Simulation summary

- Cs3SbO4 (Pnma): r²SCAN + SOC valence-band spin splitting 0.00 meV, spin-splitting parameter α of the valence band 0.00 eV Å, magnitude of the conduction-band spin splitting 0.00 meV, CB spin-splitting coefficient α 0.00 eV Å